Calculated properties

Formula, Space group, System, Method, Remark, ΔHf [eV per atom]
TiNbRh6Pb4, "Cmmm, No. 65", -, HSE06, -, -0.33
Ca2TiBiSe6, "R-3, No. 148", -, PBEsol, -, -1.05
Ba4Fe, "Pm-3m, No. 221", -, r2SCAN, -, 0.29
Ru3Pt2NiAl2, "P4/mmm, No. 123", -, PET-OMat-S (machine-learned potential), -, -0.24
CsTlAg2Br4, "I222, No. 23", -, PET-OMat-S (machine-learned potential), -, -0.96
Ag2HgSiS3Se, "Cm, No. 8", -, HSE06, doubtful: it includes the strain energy of another functional's geometry, -0.39
Zn7Se5Te2, "R3m, No. 160", -, WC, doubtful: it includes the strain energy of another functional's geometry, -0.48
K3SiTe3, "C2/m, No. 12", -, HSE06, -, -0.93
Ca2AuO2I, "R-3m, No. 166", -, r2SCAN, -, -2.14
Pd4AuCuSn2, "Pmmm, No. 47", -, HSE06, -, -0.48
Zr3N, "P6322, No. 182", -, RPA@r2SCAN, -, -0.97
CaSnC2O6, "R-3, No. 148", -, SCAN, -, -1.93
WPt2S3Se3, Cm, -, rev-vdW-DF2, -, -0.36
C3H9ClPb, P21/m, -, PBEsol+D3(BJ), doubtful: it includes the strain energy of another functional's geometry, -0.14
MnPt3O8, "R-3m, No. 166", -, r2SCAN+rVV10, -, -0.94
LiRhNiGa, "F-43m, No. 216", -, TM, -, -0.46
Ti3VSe3Te5, "P3m1, No. 156", -, rev-vdW-DF2, -, -0.67
Ag2SnGeSi2P6, "P1, No. 1", "ordered, space group P1, 43% unlike pairs", PBEsol, -, -0.05
Ba2CuAgSb2, P-6m2, -, r2SCAN, -, -0.87
TlIBr6, "R-3m, No. 166", -, r2SCAN, -, -0.30
Nb2CoAl3, Cmmm, -, r2SCAN, -, -0.33
HfZr2Pt4Ge2Si2, "Immm, No. 71", -, HSE06, -, -1.06
Ti2V2C3, "R-3m, No. 166", -, r2SCAN, -, -0.69
PbNb6O16, "Amm2, No. 38", -, PBEsol, -, -2.59